Compound, Space group, Functional, Density [g/cm3], Mean nearest-neighbour (NN) spacing [angstrom], Unit-cell edge length a [angstrom], Lattice parameter c [angstrom], Mean bond length between the Sc site and its 4 nearest neighbours [angstrom]
ordered Sc0.8Ga0.2N, "I-4m2, no. 119", r²SCAN, 3.815, 2.073, 3.399, 24.08, 2.104